DFT results

Zn2TeS (space group P1) by rVV10 -> volume 25.3 Å³/atom
InAl$_{3}$PAs$_{3}$ (space group Pmm2, #25), -1% uniaxial strain parallel to [010] by r2SCAN -> volume 23.4 Å³/atom